DFT results

Crystal, Space group, Case, Method, Formation enthalpy [eV]
NaIr₂P₂, "I4/mmm, tetragonal", "neutral V_Ir, Ir-rich", r²SCAN, 1.2